Relaxed structures from a DFT study of these cases:
- C on N's site with added H near the interface of Al2O3 on GaN(0001)
- C on N's site near the interface of Al2O3 on GaN(0001)

They can include metastable forms and reference structures, such as a clean host or a free molecule. Learned potentials proposed many of the starting structures, and made any amorphous part.

A periodic cell (Al52CGa75H5N74O79, charge +2), relaxed in r2SCAN:
286
Lattice="11.4785 0 0 -0.4415 11.47 0 -0.3313 -0.3754 23.6772" pbc="T T T"
N 7.86 5.494 0.037
N 0.793 10.088 0.038
N 8.737 2.458 0.107
N 2.524 4.002 0.065
N 10.948 4.784 0.11
N 6.538 0.17 0.232
N 0.333 1.687 0.179
N 4.747 6.263 0.169
N 1.686 7.061 0.247
N 6.962 8.554 0.155
N 3.904 9.365 0.192
N 10.041 7.831 0.29
N 9.153 10.889 0.281
Ga 5.157 1.484 0.654
Ga 2.153 2.195 0.68
Ga 7.352 3.736 0.661
Ga 4.306 4.463 0.729
Ga 2.543 10.626 0.733
Ga 8.302 0.734 0.836
Ga 10.473 3.009 0.75
Ga 1.22 5.238 0.774
Ga 9.575 6.001 0.787
Ga 6.557 6.746 0.754
Ga 3.482 7.573 0.807
Ga 0.339 8.355 0.812
Ga 5.668 9.826 0.819
Ga 10.963 11.339 0.781
Ga 8.686 9.085 0.871
N 5.187 1.441 2.653
N 2.11 2.198 2.659
N 10.505 2.966 2.71
N 7.399 3.723 2.67
N 4.308 4.478 2.697
N 1.227 5.253 2.723
N 9.616 6.01 2.743
N 6.54 6.778 2.717
N 2.545 10.618 2.715
N 10.955 11.374 2.731
N 8.296 0.69 2.768
N 3.442 7.56 2.76
N 0.354 8.327 2.752
N 8.733 9.09 2.799
N 5.653 9.851 2.772
Ga 6.517 0.195 3.337
Ga 3.434 0.942 3.315
Ga 0.356 1.694 3.345
Ga 5.645 3.21 3.317
Ga 2.55 3.969 3.337
Ga 7.849 5.489 3.346
Ga 4.777 6.254 3.318
Ga 8.733 2.482 3.356
Ga 10.943 4.741 3.366
Ga 1.664 7.032 3.352
Ga 10.063 7.794 3.37
Ga 6.974 8.552 3.372
Ga 3.874 9.354 3.358
Ga 0.789 10.107 3.372
Ga 9.185 10.881 3.384
N 6.534 0.2 5.292
N 3.428 0.948 5.285
N 0.352 1.684 5.313
N 8.747 2.466 5.318
N 5.649 3.214 5.286
N 2.545 3.976 5.303
N 10.939 4.736 5.324
N 7.856 5.506 5.305
N 4.784 6.258 5.274
N 1.649 7.023 5.303
N 10.071 7.794 5.327
N 6.998 8.563 5.321
N 0.773 10.098 5.325
N 9.19 10.873 5.342
N 3.88 9.351 5.37
Ga 3.426 7.488 5.843
Ga 5.19 1.445 5.936
Ga 7.412 3.73 5.941
Ga 4.318 4.482 5.912
Ga 6.54 6.78 5.933
Ga 5.72 9.883 5.861
Ga 2.507 10.665 5.903
Ga 11.389 -0.087 5.988
Ga 8.305 0.685 5.95
Ga 2.101 2.205 5.968
Ga 10.512 2.955 5.97
Ga 1.216 5.241 5.961
Ga 9.616 6.013 5.956
Ga 0.348 8.31 5.964
Ga 8.768 9.08 5.964
N 3.44 7.515 7.806
N 5.705 9.885 7.844
N 8.307 0.657 7.907
N 5.176 1.437 7.888
N 2.105 2.184 7.937
N 10.524 2.933 7.935
N 7.418 3.728 7.895
N 4.313 4.503 7.862
N 1.215 5.238 7.917
N 9.614 6.011 7.913
N 6.548 6.804 7.885
N 0.356 8.307 7.915
N 8.787 9.077 7.922
Ga 3.925 9.319 7.925
N 2.544 10.616 7.903
N -0.054 -0.113 7.953
Ga 6.525 0.21 8.544
Ga 8.743 2.443 8.539
Ga 5.636 3.228 8.495
Ga 2.566 3.976 8.539
Ga 4.781 6.284 8.485
Ga 7.006 8.592 8.511
Ga 3.432 0.925 8.596
Ga 0.355 1.659 8.637
Ga 10.911 4.731 8.574
Ga 7.851 5.514 8.555
Ga 1.686 7.033 8.568
Ga 10.086 7.77 8.591
Ga 0.799 10.057 8.626
Ga 9.208 10.869 8.578
H 3.47 9.564 9.771
N 5.618 3.262 10.416
N 4.782 6.337 10.408
N 6.988 8.671 10.44
N 6.488 0.259 10.483
N 8.724 2.439 10.474
N 2.587 3.988 10.504
N 10.839 4.71 10.546
N 7.803 5.531 10.516
C 1.721 7.025 10.531
N 9.222 10.878 10.526
N 3.382 0.935 10.554
N 0.341 1.628 10.634
N 10.076 7.74 10.55
N 0.808 10.012 10.6
N 3.833 9.437 10.71
Ga 1.16 5.223 11.027
Ga 7.379 3.718 11.055
Ga 4.364 4.568 11.076
Ga 6.515 6.876 11.092
Ga 8.77 9.114 11.118
Ga 5.678 9.956 11.089
Ga 8.273 0.674 11.183
Ga 5.143 1.533 11.171
Ga 2.104 2.236 11.236
Ga 10.449 2.913 11.163
Ga 3.467 7.588 11.163
Ga 9.523 6.004 11.3
Ga 0.317 8.238 11.338
Ga -0.535 11.282 11.338
Ga 2.464 10.694 11.353
H 8.307 0.567 12.712
O 6.626 7.392 12.841
O 4.807 1.937 12.93
O 7.307 3.369 12.868
O 4.775 4.782 12.905
O 1.055 5.013 12.852
O 3.949 7.509 12.921
O 9.094 8.97 12.93
O 5.379 9.998 12.895
O 1.82 2.456 13.067
O 10.365 2.991 13.085
O 9.052 6.127 13.145
O -0.226 10.722 13.108
O 0.216 7.863 13.215
O 2.563 10.865 13.188
Al 5.591 3.31 13.75
Al 8.176 7.675 13.7
Al 0.466 3.591 13.818
Al 5.342 8.372 13.841
Al 8.698 2.905 13.905
Al 4.047 6.056 13.943
Al 0.829 6.368 13.966
Al 4.209 10.872 13.962
Al 10.577 9.223 14.122
Al 1.125 11.182 14.386
Al 2.801 2.433 14.578
O 8.619 1.325 14.745
O -0.302 5.226 14.846
O 2.436 6.198 14.751
Al 9.34 5.728 14.945
O 6.977 8.619 14.869
O 5.494 0.499 15.027
O 4.103 3.622 14.994
O 4.291 9.413 14.99
O 5.106 6.84 15.083
O 9.634 7.632 15.112
O 0.375 0.815 15.193
O 6.64 2.989 15.223
O 8.966 4.012 15.199
O 9.427 10.261 15.232
O 2.984 0.792 15.288
O 0.692 9.648 15.261
Al 10.108 0.523 15.397
O 1.326 3.172 15.377
Al 6.996 1.183 15.606
O 7.541 5.949 15.663
Al 7.95 9.65 15.969
Al 6.51 7.317 16.158
Al 7.447 4.23 16.299
Al 4.465 0.863 16.524
Al 2.43 6.518 16.5
O 7.229 11.104 16.568
Al 0.598 2.001 16.664
Al 4.328 3.987 16.733
Al -0.142 5.093 16.652
Al 4.08 9.174 16.683
O 0.739 6.564 16.845
O 2.598 8.237 16.84
O 10.289 1.488 16.853
Al 0.966 9.077 16.907
O 9.737 5.831 16.974
Al 9.611 7.614 17.046
O 7.962 8.277 17.103
O 6.127 1.46 17.217
O 3.795 2.398 17.293
O 5.907 4.545 17.367
O 3.205 5.231 17.417
O 5.328 8.061 17.365
O 10.75 8.912 17.447
O 0.019 3.592 17.532
O 3.967 10.769 17.47
O 8.48 3.837 17.786
Al 7.114 0.378 18.092
O 1.486 1.41 18.137
Al 9.505 2.464 18.059
O 1.545 9.855 18.482
Al 9.051 5.369 18.713
O 8.462 1.188 18.783
Al 3.294 2.334 18.987
O 9.687 7.224 19.016
Al 5.063 7.682 19.077
Al 10.261 9.319 19.128
Al 1.52 -0.016 19.209
Al 5.882 4.647 19.198
O 5.888 10.796 19.261
O -0.642 11.032 19.314
Al 0.3 3.468 19.393
O 2.132 3.686 19.379
Al 2.91 5.336 19.378
O 4.634 6.015 19.43
O 1.65 6.651 19.446
O 3.736 8.816 19.435
O 8.67 10.13 19.37
Al 4.077 10.658 19.37
O 10.535 2.209 19.508
O 10.689 4.962 19.483
O 3.383 0.61 19.605
Al 9.848 0.506 19.687
O 4.809 3.274 19.673
O 7.519 5.22 19.712
Al 1.931 8.452 19.658
Al -0.208 6.675 19.833
O 6.492 8.097 19.947
Al 7.099 9.694 19.872
O 0.102 8.513 20.09
O 1.571 -0.279 21.142
O 6.721 2.075 21.35
O 0.522 3.609 21.316
O 3.025 5.155 21.309
O 3.969 10.626 21.332
O 9.319 0.634 21.421
Al 5.234 2.939 21.542
O 5.795 4.771 21.54
O 2.03 8.646 21.481
O 3.402 2.289 21.551
O 8.946 3.858 21.578
Al 7.591 5.133 21.641
O 10.785 6.327 21.572
O 7.227 9.764 21.645
Al 3.156 0.46 21.668
O 8.013 6.921 21.734
O 10.017 9.265 21.749
Al 2.226 3.645 21.843
O 4.824 7.645 21.752
Al 0.466 9.593 21.76
Al 8.34 2.134 21.889
Al 10.595 4.521 21.893
Al 6.625 8.071 21.884
Al 4.469 5.899 21.975
Al 3.658 9.005 22.006
Al 9.62 7.529 22.139
Al 8.755 10.48 22.136
H -0.021 1.291 22.834
H 6.243 -0.24 22.887
H 1.359 6.715 22.903
N 5.26 2.862 23.647
N 3.089 0.51 23.651

A periodic cell (Al52CGa75H5N74O79, charge +3, net moment 1 μB), relaxed in r2SCAN:
286
Lattice="11.4785 0 0 -0.4415 11.47 0 -0.3313 -0.3754 23.6772" pbc="T T T"
N 7.856 5.498 0.043
N 0.793 10.086 0.034
N 8.736 2.461 0.107
N 2.525 4.011 0.058
N 10.945 4.79 0.103
N 6.962 8.552 0.15
N 6.537 0.175 0.22
N 0.332 1.69 0.177
N 4.746 6.264 0.16
N 1.681 7.065 0.246
N 3.902 9.364 0.177
N 10.038 7.835 0.301
N 9.149 10.891 0.283
Ga 5.153 1.485 0.654
Ga 2.155 2.202 0.671
Ga 10.472 3.018 0.746
Ga 7.349 3.742 0.663
Ga 4.302 4.474 0.733
Ga 2.54 10.629 0.724
Ga 8.296 0.738 0.835
Ga 1.216 5.247 0.774
Ga 9.573 6.008 0.791
Ga 6.548 6.754 0.762
Ga 3.477 7.575 0.801
Ga 0.338 8.36 0.822
Ga 5.665 9.831 0.804
Ga 10.964 11.34 0.779
Ga 8.679 9.089 0.878
N 5.194 1.447 2.651
N 2.118 2.209 2.65
N 10.508 2.981 2.706
N 7.403 3.736 2.671
N 4.312 4.495 2.7
N 1.232 5.268 2.727
N 9.62 6.021 2.749
N 6.538 6.791 2.728
N 3.444 7.564 2.744
N 5.66 9.858 2.748
N 2.549 10.626 2.698
N 10.962 11.38 2.73
N 8.294 0.698 2.767
N 0.362 8.333 2.764
N 8.732 9.093 2.806
Ga 3.441 0.943 3.317
Ga 0.363 1.705 3.336
Ga 5.65 3.218 3.319
Ga 2.555 3.978 3.343
Ga 4.774 6.274 3.348
Ga 6.518 0.187 3.353
Ga 8.739 2.488 3.358
Ga 10.951 4.752 3.377
Ga 7.854 5.502 3.357
Ga 1.682 7.044 3.382
Ga 10.07 7.804 3.385
Ga 6.969 8.571 3.399
Ga 3.884 9.357 3.351
Ga 0.806 10.114 3.388
Ga 9.188 10.886 3.383
N 6.532 0.189 5.301
N 3.438 0.957 5.274
N 0.36 1.711 5.294
N 8.753 2.476 5.314
N 5.655 3.239 5.279
N 2.551 3.994 5.301
N 10.951 4.759 5.332
N 7.866 5.528 5.311
N 4.774 6.298 5.301
N 1.677 7.048 5.333
N 10.082 7.813 5.342
N 6.988 8.593 5.343
N 3.89 9.361 5.3
N 0.8 10.115 5.338
N 9.194 10.882 5.331
Ga 5.199 1.462 5.929
Ga 7.417 3.749 5.942
Ga 4.32 4.513 5.921
Ga 3.444 7.579 5.942
Ga 2.575 10.649 5.931
Ga -0.085 -0.059 5.957
Ga 8.3 0.69 5.952
Ga 2.112 2.217 5.96
Ga 10.518 2.976 5.973
Ga 1.232 5.267 5.979
Ga 9.624 6.036 5.978
Ga 6.54 6.806 5.951
Ga 0.362 8.328 5.983
Ga 8.764 9.098 5.982
Ga 5.652 9.879 5.95
N -0.069 -0.061 7.902
N 8.319 0.668 7.899
N 5.205 1.465 7.869
N 2.111 2.218 7.92
N 10.532 2.962 7.93
N 7.434 3.748 7.885
N 4.322 4.529 7.864
N 1.224 5.264 7.94
N 9.629 6.036 7.934
N 6.557 6.824 7.894
N 3.443 7.591 7.885
N 8.805 9.085 7.938
N 5.666 9.887 7.892
N 2.591 10.662 7.866
N 0.378 8.339 7.957
Ga 6.538 0.211 8.542
Ga 8.753 2.453 8.531
Ga 5.653 3.248 8.488
Ga 2.58 3.995 8.545
Ga 4.782 6.317 8.493
Ga 7.009 8.622 8.525
Ga 3.895 9.38 8.525
Ga 0.836 10.157 8.485
Ga 3.456 0.96 8.558
Ga 0.366 1.686 8.624
Ga 10.921 4.748 8.592
Ga 7.854 5.531 8.556
Ga 1.708 7.044 8.585
Ga 10.111 7.791 8.623
Ga 9.223 10.882 8.576
N 5.634 3.276 10.403
N 4.78 6.355 10.414
N 0.916 10.273 10.426
N 6.522 0.269 10.48
N 3.444 0.995 10.502
N 8.739 2.442 10.46
N 2.607 3.995 10.512
N 7.777 5.52 10.511
N 7.026 8.677 10.454
N 3.911 9.44 10.46
N 9.256 10.875 10.521
N 0.362 1.645 10.615
N 10.85 4.707 10.568
C 1.69 7.057 10.613
N 10.066 7.707 10.607
H 0.848 9.277 10.625
Ga 7.383 3.699 11.052
Ga 4.391 4.58 11.068
Ga 1.189 5.152 11.082
Ga 6.515 6.892 11.098
Ga 3.515 7.685 11.118
Ga 8.793 9.125 11.146
Ga 5.682 9.954 11.072
Ga 8.3 0.671 11.175
Ga 5.186 1.548 11.151
Ga 2.136 2.223 11.216
Ga 10.461 2.895 11.154
Ga 2.644 10.709 11.198
Ga -0.057 -0.17 11.312
Ga 9.464 5.924 11.307
Ga 0.175 7.692 11.661
H 8.361 0.572 12.704
O 6.654 7.415 12.847
O 4.818 1.898 12.919
O 7.312 3.323 12.859
O 4.847 4.767 12.891
O 1.045 5.055 12.915
O 4.002 7.554 12.877
O 5.392 10.036 12.882
O 1.819 2.452 13.041
O 9.152 8.954 12.956
O 10.36 2.943 13.069
O 9.032 6.101 13.149
O -0.18 10.656 13.057
O 2.591 10.855 13.066
O 0.207 7.75 13.466
Al 5.602 3.268 13.747
Al 8.2 7.678 13.714
Al 0.451 3.565 13.807
Al 5.368 8.428 13.832
Al 8.7 2.865 13.895
Al 4.159 6.088 13.867
Al 4.193 10.915 13.929
Al 10.603 9.235 14.158
Al 0.869 6.274 14.282
Al 1.158 11.18 14.309
Al 2.815 2.413 14.537
O 2.611 6.107 14.701
O 8.629 1.294 14.75
O -0.388 5.026 14.814
Al 9.309 5.675 14.937
O 7.001 8.643 14.875
O 5.515 0.483 15.029
O 4.127 3.558 14.975
O 4.274 9.437 14.968
O 0.394 0.81 15.146
O 5.152 6.878 15.062
O 9.588 7.578 15.132
O 3.017 0.748 15.208
O 6.629 2.955 15.228
O 8.902 3.976 15.198
O 0.724 9.685 15.25
O 9.466 10.253 15.269
Al 10.135 0.526 15.39
O 1.356 3.152 15.367
Al 7.008 1.166 15.612
O 7.553 5.935 15.744
Al 7.968 9.658 15.982
Al 6.53 7.333 16.16
Al 7.423 4.196 16.31
O 0.801 6.51 16.324
Al 2.55 6.506 16.419
Al 4.48 0.847 16.507
Al -0.116 5.027 16.593
O 7.242 11.103 16.581
Al 0.631 1.995 16.651
Al 4.318 3.947 16.706
Al 4.087 9.176 16.66
O 10.322 1.511 16.835
O 2.605 8.214 16.845
Al 1.004 9.119 16.883
O 9.823 5.808 17.011
Al 9.599 7.581 17.028
O 7.973 8.293 17.123
O 6.126 1.448 17.226
O 3.782 2.366 17.276
O 5.886 4.508 17.363
O 3.191 5.202 17.405
O 5.327 8.061 17.358
O 10.814 8.813 17.439
O 3.962 10.759 17.466
O 0.087 3.601 17.553
O 8.49 3.823 17.788
Al 7.11 0.366 18.099
O 1.505 1.392 18.127
Al 9.502 2.44 18.057
O 1.557 9.854 18.473
Al 9.053 5.345 18.718
O 8.471 1.166 18.78
Al 3.288 2.314 18.971
O 9.671 7.21 19.03
Al 5.06 7.673 19.069
Al 10.267 9.291 19.1
Al 1.522 -0.026 19.206
Al 5.867 4.632 19.183
Al 2.894 5.328 19.349
O 1.596 6.637 19.332
O 5.889 10.775 19.26
O -0.639 11.011 19.273
Al 0.301 3.455 19.405
O 2.136 3.669 19.399
O 4.619 6.006 19.413
O 3.728 8.799 19.436
O 8.682 10.109 19.367
Al 4.075 10.644 19.366
O 10.545 2.188 19.497
O 10.67 4.938 19.535
O 3.384 0.602 19.613
Al 1.92 8.438 19.634
Al 9.857 0.483 19.683
O 4.805 3.256 19.668
O 7.506 5.204 19.705
Al -0.237 6.669 19.85
O 6.491 8.078 19.941
Al 7.107 9.671 19.86
O 0.097 8.506 20.089
O 1.565 -0.292 21.134
O 0.517 3.59 21.325
O 2.998 5.181 21.291
O 3.963 10.615 21.327
O 9.321 0.626 21.418
O 6.712 2.059 21.36
Al 5.226 2.932 21.527
O 5.782 4.762 21.538
O 2.024 8.614 21.464
O 3.404 2.289 21.561
O 8.934 3.852 21.581
Al 7.58 5.127 21.628
O 10.789 6.334 21.591
O 7.23 9.751 21.635
Al 3.155 0.456 21.654
O 8.012 6.91 21.735
O 4.824 7.638 21.747
Al 2.226 3.65 21.823
O 10.018 9.261 21.76
Al 0.463 9.577 21.751
Al 8.337 2.126 21.884
Al 10.588 4.52 21.871
Al 6.623 8.062 21.874
Al 4.459 5.897 21.961
Al 3.651 8.992 21.987
Al 9.614 7.53 22.148
Al 8.752 10.473 22.133
H -0.024 1.296 22.832
H 6.239 -0.225 22.874
H 1.345 6.722 22.902
N 3.089 0.511 23.644
N 5.259 2.865 23.652

A periodic cell (Al52CGa75H5N74O79, charge +4), relaxed in r2SCAN:
286
Lattice="11.4785 0 0 -0.4415 11.47 0 -0.3313 -0.3754 23.6772" pbc="T T T"
N 7.856 5.498 0.048
N 0.791 10.088 0.04
N 8.73 2.465 0.114
N 2.523 4.003 0.058
N 10.943 4.788 0.102
N 6.533 0.175 0.227
N 0.329 1.689 0.179
N 4.749 6.262 0.163
N 1.682 7.063 0.242
N 6.962 8.553 0.154
N 3.904 9.365 0.178
N 10.037 7.836 0.299
N 9.147 10.896 0.284
Ga 5.146 1.484 0.662
Ga 2.15 2.197 0.676
Ga 10.469 3.016 0.748
Ga 7.343 3.746 0.67
Ga 4.294 4.477 0.731
Ga 2.537 10.629 0.726
Ga 8.291 0.739 0.84
Ga 1.213 5.245 0.77
Ga 9.571 6.011 0.789
Ga 6.547 6.758 0.765
Ga 3.476 7.578 0.798
Ga 0.336 8.361 0.819
Ga 5.662 9.832 0.809
Ga 10.96 11.34 0.783
Ga 8.678 9.093 0.876
N 5.187 1.437 2.661
N 2.114 2.196 2.656
N 10.504 2.97 2.708
N 7.398 3.727 2.676
N 4.309 4.484 2.697
N 1.23 5.257 2.722
N 9.617 6.012 2.745
N 6.536 6.784 2.728
N 3.443 7.557 2.741
N 2.545 10.617 2.7
N 10.958 11.371 2.734
N 8.289 0.691 2.772
N 0.36 8.325 2.762
N 8.728 9.088 2.805
N 5.655 9.851 2.753
Ga 3.435 0.929 3.33
Ga 0.359 1.694 3.344
Ga 5.646 3.206 3.327
Ga 2.552 3.963 3.342
Ga 4.773 6.263 3.345
Ga 6.513 0.179 3.362
Ga 8.735 2.479 3.365
Ga 10.948 4.74 3.373
Ga 7.851 5.492 3.357
Ga 1.682 7.032 3.373
Ga 10.066 7.795 3.378
Ga 6.966 8.562 3.4
Ga 3.879 9.35 3.356
Ga 0.803 10.104 3.389
Ga 9.184 10.879 3.387
N 6.525 0.176 5.311
N 3.429 0.933 5.291
N 0.353 1.692 5.304
N 8.747 2.462 5.321
N 5.648 3.219 5.287
N 2.548 3.972 5.299
N 10.944 4.74 5.325
N 7.857 5.51 5.309
N 4.77 6.28 5.295
N 1.676 7.029 5.321
N 10.069 7.797 5.332
N 6.978 8.58 5.344
N 3.88 9.353 5.306
N 0.792 10.099 5.341
N 9.187 10.872 5.337
Ga 5.189 1.445 5.941
Ga 7.409 3.733 5.948
Ga 4.314 4.497 5.918
Ga 6.534 6.79 5.947
Ga 3.443 7.565 5.927
Ga 11.387 -0.078 5.959
Ga 8.291 0.677 5.957
Ga 2.106 2.199 5.966
Ga 10.511 2.96 5.974
Ga 1.226 5.247 5.964
Ga 9.616 6.017 5.966
Ga 0.353 8.304 5.956
Ga 8.755 9.084 5.971
Ga 5.644 9.866 5.952
Ga 2.56 10.627 5.95
N -0.086 -0.082 7.926
N 8.304 0.657 7.909
N 5.183 1.444 7.887
N 2.101 2.193 7.931
N 10.523 2.94 7.934
N 7.422 3.731 7.895
N 4.314 4.51 7.863
N 1.216 5.237 7.918
N 9.617 6.015 7.92
N 6.551 6.807 7.894
N 3.446 7.578 7.865
N 0.355 8.305 7.919
N 8.788 9.076 7.927
N 5.653 9.877 7.898
N 2.546 10.627 7.91
Ga 8.744 2.441 8.539
Ga 5.64 3.231 8.494
Ga 2.572 3.977 8.538
Ga 4.772 6.299 8.48
Ga 6.995 8.605 8.515
Ga 3.89 9.358 8.529
Ga 0.773 10.107 8.471
Ga 6.524 0.2 8.55
Ga 3.434 0.932 8.577
Ga 0.355 1.671 8.626
Ga 10.913 4.733 8.577
Ga 7.85 5.516 8.559
Ga 1.707 7.018 8.557
Ga 10.087 7.77 8.6
Ga 9.197 10.868 8.573
H 1.577 9.156 10.15
N 5.627 3.265 10.414
N 4.781 6.328 10.406
N 7.017 8.665 10.445
N 6.51 0.26 10.494
N 3.413 0.952 10.529
N 8.738 2.433 10.472
N 2.594 3.981 10.502
N 10.847 4.7 10.549
N 7.802 5.524 10.518
C 1.726 7.02 10.546
N 3.906 9.418 10.474
N 0.948 9.877 10.546
N 9.256 10.859 10.52
N 0.359 1.605 10.628
N 10.087 7.714 10.564
Ga 1.167 5.203 11.038
Ga 7.388 3.709 11.055
Ga 4.37 4.564 11.083
Ga 6.521 6.877 11.1
Ga 3.512 7.653 11.133
Ga 8.779 9.106 11.134
Ga 5.677 9.942 11.082
Ga 8.284 0.671 11.19
Ga 5.169 1.538 11.172
Ga 2.126 2.218 11.235
Ga 10.458 2.905 11.168
Ga 9.516 5.976 11.316
Ga 2.639 10.677 11.273
Ga -0.133 -0.135 11.379
Ga 0.267 8.141 11.456
H 8.376 0.55 12.715
O 6.631 7.399 12.843
O 4.794 1.94 12.926
O 7.316 3.344 12.861
O 4.804 4.788 12.899
O 1.069 5.001 12.86
O 3.961 7.533 12.898
O 9.12 8.951 12.937
O 5.371 10.018 12.883
O -0.179 10.666 13.045
O 1.827 2.433 13.05
O 10.38 2.975 13.082
O 2.591 10.835 13.114
O 9.06 6.117 13.152
O 0.217 7.818 13.283
Al 8.179 7.667 13.712
Al 5.604 3.303 13.753
Al 0.484 3.567 13.822
Al 5.349 8.404 13.842
Al 8.707 2.9 13.909
Al 4.082 6.076 13.918
Al 0.859 6.326 14.018
Al 4.202 10.903 13.963
Al 10.579 9.189 14.166
Al 1.157 11.152 14.356
Al 2.839 2.401 14.541
O 8.644 1.32 14.746
O 2.485 6.176 14.74
O -0.285 5.183 14.855
O 6.989 8.633 14.865
O 5.532 0.507 15.017
O 4.125 3.598 14.976
Al 9.356 5.721 14.954
O 4.296 9.437 14.986
O 5.118 6.864 15.073
O 9.639 7.63 15.118
O 3.036 0.737 15.221
O 0.403 0.787 15.169
O 6.662 2.986 15.216
O 8.969 4.013 15.197
O 0.698 9.626 15.242
O 9.444 10.264 15.228
Al 10.135 0.526 15.4
O 1.37 3.137 15.361
Al 7.026 1.186 15.608
O 7.555 5.96 15.669
Al 7.962 9.659 15.967
Al 6.519 7.329 16.157
Al 7.452 4.233 16.291
Al 4.502 0.857 16.513
Al 2.475 6.527 16.481
O 7.253 11.113 16.574
Al 0.63 2.013 16.655
Al 4.325 3.976 16.711
Al -0.11 5.12 16.659
O 0.76 6.623 16.745
Al 4.099 9.187 16.677
O 10.325 1.52 16.837
O 2.632 8.237 16.837
Al 0.972 9.022 16.887
O 9.763 5.831 16.978
Al 9.602 7.612 17.056
O 7.963 8.289 17.105
O 6.145 1.467 17.216
O 3.797 2.382 17.261
O 5.903 4.546 17.344
O 3.196 5.217 17.412
O 5.338 8.068 17.365
O 10.75 8.905 17.439
O 0.085 3.625 17.534
O 3.984 10.776 17.475
O 8.486 3.841 17.781
Al 7.121 0.378 18.094
O 1.523 1.415 18.132
Al 9.503 2.46 18.05
O 1.541 9.836 18.465
Al 9.05 5.365 18.713
O 8.472 1.188 18.782
Al 3.26 2.312 18.941
O 9.679 7.212 19.015
Al 5.065 7.684 19.073
Al 10.275 9.34 19.11
Al 1.534 -0.028 19.193
Al 5.873 4.644 19.165
O 5.9 10.798 19.266
O -0.632 11.049 19.293
Al 0.304 3.475 19.392
O 2.138 3.678 19.404
Al 2.905 5.335 19.367
O 4.631 6.014 19.426
O 1.631 6.648 19.418
O 8.686 10.135 19.393
Al 4.09 10.659 19.371
O 10.543 2.216 19.493
O 10.677 4.955 19.512
O 3.739 8.817 19.452
O 3.386 0.606 19.61
Al 1.928 8.45 19.649
Al 9.859 0.515 19.691
O 4.805 3.267 19.652
O 7.507 5.214 19.704
Al -0.222 6.682 19.842
O 6.496 8.095 19.947
Al 7.109 9.69 19.869
O 0.092 8.52 20.092
O 1.573 -0.286 21.138
O 0.515 3.601 21.322
O 3.016 5.167 21.305
O 3.976 10.63 21.337
O 9.321 0.647 21.427
O 6.698 2.059 21.38
Al 5.212 2.943 21.497
O 5.788 4.76 21.548
O 2.024 8.635 21.477
Al 3.159 0.461 21.65
O 3.411 2.291 21.566
O 8.93 3.859 21.581
Al 7.58 5.135 21.618
O 10.783 6.337 21.584
O 7.226 9.762 21.647
O 8.01 6.915 21.74
Al 2.225 3.646 21.814
O 4.828 7.642 21.755
O 10.019 9.271 21.769
Al 0.464 9.589 21.75
Al 8.332 2.137 21.887
Al 10.586 4.526 21.865
Al 6.624 8.07 21.872
Al 4.468 5.9 21.958
Al 3.656 9.002 21.981
Al 9.615 7.537 22.139
Al 8.752 10.485 22.129
H -0.027 1.294 22.834
H 6.229 -0.221 22.88
H 1.345 6.721 22.897
N 3.087 0.51 23.65
N 5.259 2.861 23.661
